Calculated properties

According to HSE06 ΔSCF on r2SCAN geometries, a Zn atom (with a share of the trapped electrons; neighbours O at 1.98, 2.05 and 2.07 Å; nearest metal In at 2.57 Å; 2.03 Å from the defect) at an O vacancy (charge 0; the missing O was bonded to 3 In and 1 Zn; nearest metals In at 1.7 Å, Zn at 2.0 Å, In at 2.5 Å, In at 2.9 Å and In at 2.9 Å) in InGaZnO4 in a low-density amorphous state at 5.53 g/cm³ (remark: not checked against measurements; a learned potential made the glass) has a core-electron binding energy shift ΔCEBE of Zn 2p from the Zn mean in the defect-free film of -0.02 eV.
According to r²SCAN, an O vacancy near the a-Al2O3/c-In2O3(001) (bixbyite) interface (2.4 Å into the bixbyite In2O3 from interface 1, total charge +1, reaction: H in the O vacancy → the vacancy + H on a nearby anion) (remark: one path at one site in one model; not checked against measurements) has an activation energy of the forward reaction of 1.68 eV.
At the rev-vdW-DF2 on r2SCAN+rVV10 geometries level, the reaction Zr-O + H2O → Zr-OH + H-O of one molecule with one Zr-O bond in amorphous ZrO2 (at one 2.05 Å bond picked as typical, with the attacked Zr bonded to 7 O, and the leaving O to 3 Zr at angles of 98° and 140° to the bond) (remark: not checked against measurements; a learned potential made the glass; other bonds change too; the search is unsure in glasses with a metal) shows an insertion energy of the intact molecule from the gas phase to a site beside the bond in the empty glass of 1.55 eV.
At the binary-encounter-Bethe (BEB) theory on Hartree-Fock orbitals with an ωB97M-V threshold level, gaseous IrOF2 (name: difluorooxoiridium) (remark: not checked against measurements; Hartree-Fock's electronic state may differ from DFT's) shows a maximum total ionisation cross section by electron impact of 7.38 Å² and an incident electron energy at maximum ionization cross section of 108 eV.
At the r2SCAN+rVV10 level, the reaction O-H* + Ru(tmm)(CO)3 → O-Ru(CO)3(tmm·H)* (Ru(tmm)(CO)3 = tricarbonyl(trimethylenemethane)ruthenium) at a full inhibitor layer of butanoic acid (bound by nPrCOOH + OH* → C4H7O2* + H2O; 0.7 per nm²) on methylated amorphous SiO2 (a model of SiOCH), with 2.8 Si-CH3 and 1.4 OH per nm² (1.45 nm² cell) (remark: one patch of a glass that a learned potential made; the slab may have a lower form) shows a reacting H-C distance at the transition state of 1.54 Å, a reacting Ru-O distance at the transition state of 2.37 Å, a reacting O-H distance at the transition state of 1.14 Å and a reacting Ru-C distance at the transition state of 3.25 Å.
At the ωB97M-V//ωB97X-D3(BJ) level, the gas-phase dissociative electron attachment e⁻ + HfCp2Br2 → HfCpBr2⁻ + Cp (remark: not checked against measurements; a ground state's spin is unsure) shows a thermochemical reaction threshold ΔE(0 K) of 3.20 eV.
At the harmonic transition-state theory on optB88-vdW//rev-vdW-DF2 level, Rh(CH2CHCH2)(CO)(ads) → Rh(CO)(ads) + CH2CHCH2(ads) on Rh(211) (remark: the same calculation in rev-vdW-DF2 missed its lab check on barriers; no saddle, and the path may rise further) shows a log10 of the forward rate coefficient in s⁻¹ at 200 °C of 12.3, a log10 of the forward rate coefficient in s⁻¹ at 300 °C of 12.3, a log10 of the forward rate coefficient in s⁻¹ at 400 °C of 12.3 and a log10 of the reverse rate coefficient in s⁻¹ per surface site at 300 °C, for unit coverages of the reacting species of 10.9.
At the r2SCAN on rescaled PBEsol geometries level, a free-standing wire, 1.48 nm across and running along [100], of Pt (Fm-3m, #225) (periodic cell of 45 atoms, current parallel to the wire, at 300 K) (remark: not checked against measurements; the k-mesh may miscount a channel) shows a ballistic conductance Gb of 21.0 G₀, a ballistic conductance per unit cross-sectional area of 0.930 ×10¹⁵ S/m², a ratio of ballistic conductance per cross-sectional area to that of the bulk of 0.450 and a bulk-normalized conductivity (CRTA, same τ as bulk) of 0.205.
At the r2SCAN+rVV10 level, a cluster of 3 Pd atoms on the bare TiN(100) surface (putative global minimum, unreacted with the surface) (remark: this method missed its lab check; the program warned about an electronic state) shows an energy gain per atom on clustering of isolated adatoms (positive if clustering is favourable) of 0.48 eV and an adatom detachment energy (one atom, final state an isolated adatom) of 0.80 eV.
At the PBE0-D3(BJ) level, gaseous Ge(allyl)Me3 shows a dipole moment μ of 0.75 D, an E_HOMO of -6.72 eV, a theoretical E_gap (HOMO-LUMO) of 6.46 eV, a ZPE of 473.0 kJ mol⁻¹, a standard-state entropy at 298 K of 446 J/(mol K) and a wavenumber of the strongest IR-active mode in the harmonic approximation of 839 cm-1.
According to PBEsol on HSE06 geometries, a vacancy of O next to a vacancy of Zr in HfZrO4 (Pc) (polar orthorhombic phase, Hf and Zr in alternate (001) planes, charge -1, spin 1/2, on the O site with 1 Hf and 2 Zr at a mean 2.11 Å, about C1 symmetry) (remark: this charge is never the stable one) has a total hafnium spin population of -0.02 electrons, a total oxygen spin population of 1.02 electrons and a total zirconium spin population of 0.00 electrons.
According to PBE0-D3(BJ)//ωB97X-D3(BJ), MnF2⁺ formation from gas-phase MnOF2 (e⁻ + MnOF2 → MnF2⁺ + O + 2e⁻) (remark: not checked against measurements) has a thermochemical reaction threshold ΔE(0 K) of 13.61 eV.